compound & symmetry & method & real part of the dielectric function at 633 nm & imaginary dielectric function ε$_{2}$(633 nm) \\
\hline
Zr$_{3}$TiNb$_{3}$N$_{8}$ & R$\bar{3}$m, #166 & r²SCAN & -9.4 & 5.5 \\
Ba$_{3}$Rh$_{7}$B$_{2}$ & R$\bar{3}$m, #166 & r²SCAN & -3.0 & 16 \\
Ca$_{2}$PtGe$_{2}$Si & Fmmm, #69 & r²SCAN & 10 & 11 \\
MgPt$_{4}$Zn$_{2}$Ge & P4/mmm, #123 & r²SCAN & -2.8 & 12 \\
MgAgIn$_{2}$ & R$\bar{3}$m, #166 & r²SCAN & -25 & 20 \\
TlSe-type In$_{0.5}$Ga$_{0.5}$Te & - & r²SCAN+rVV10 & 22 & 8.7 \\
Ni3Al2 & Fdd2 & r²SCAN & -1.2 & 18 \\
Ir$_{2}$AuZn$_{4}$ & Cmmm, #65 & r²SCAN & -2.1 & 12 \\
LaCoGa2 & Cmcm & r²SCAN & 1.6 & 20 \\
Sr$_{3}$PdPt$_{8}$ & R$\bar{3}$m, #166 & r²SCAN & -8.2 & 23 \\
ThCd$_{3}$ & P6$_{3}$/mmc, #194 & r²SCAN & -7.4 & 17 \\
Sr$_{4}$Sn$_{5}$Ge$_{2}$ & P2/m, #10 & r²SCAN & -2.4 & 16 \\